First-principles data

| Compound | Symmetry | System | Method | Result |
|---|---|---|---|---|
| GaRb2CsF6 | P-1, No. 2 | - | PET-MAD-S 1.6+D3(BJ) (machine-learned potential) | volume 19.1 Å³/atom |
| CoCa2O3 | P-3m1, No. 164 | constrained to the Ca2MnO3 lattice | DFT-PBEsol | lowest optical phonon at the zone centre (negative if imaginary) 113.1 cm⁻¹ |
| Al3Ga2InP6 | P-4m2, No. 115 | P = 0.5 GPa | GFN1-xTB (tight binding) | volume 22.2 Å³/atom |
| Bi2CuAgS2Te2 | C2, No. 5 | - | r2SCAN+D4 | hole mass (harmonic mean over directions) 0.625 m_e |
| BaO2 | Immm | - | r2SCAN+D3(BJ)+SOC | calculated smallest direct gap 2.552 eV |
| Sn2S3 | C2/m, No. 12 | - | HSE12s | density of states within about 0.4 eV of the Fermi level 0.258 states/eV per atom |
| wurtzite ZnO | P63mc | +1% uniaxial strain along [1-100], other dimensions held | PET-OMAD-S+D3(BJ) (machine-learned potential) | energy relative to the unstrained cell 0.705 meV/atom; uniaxial stress, positive in tension 1.964 GPa |
| IrTi2Si3 | P4/mmm, No. 123 | - | PET-OMat-S (machine-learned potential) | formation energy -0.49 eV/atom |
| CdLaIn4 | P4/mmm, No. 123 | - | DFT-r2SCAN | density 7.372 g/cm³; mean distance to the nearest neighbour 3.117 Å; lattice constant a 3.961 Å; lattice constant c 10.20 Å; mean distance from the In site to its 13 nearest neighbours 3.441 Å |
| Hg5Mg2S7 | R3m, No. 160 | under +4.5% shear between [0001] and [1-100] | DFT-r2SCAN | energy relative to the unstrained cell 2.253 meV/atom; shear stress 0.647 GPa |
| TiLi2I6 | R-3, No. 148 | - | DFT (LDA) | volume 29.5 Å³/atom |
| Mo3ZrGe2 | I4mm, No. 107 | - | MVS | density of states within about 0.2 eV of the Fermi level 0.439 states/eV per atom |
| Al3PtBa | I4mm, No. 107 | - | MACE-MPA-0 (machine-learned potential) | volume 22.3 Å³/atom |
| BiInRb2Cl6 | R3, No. 146 | - | evGW0@r2SCAN | calculated band gap 4.27 eV |
| AuGaSiSe4 | I-4 | - | PET-OMAD-S (machine-learned potential) | lowest optical phonon at the zone centre (negative if imaginary) 34.05 cm⁻¹ |
| Ti3WN2 | Imma | - | DFT (LDA) | volume 11.8 Å³/atom |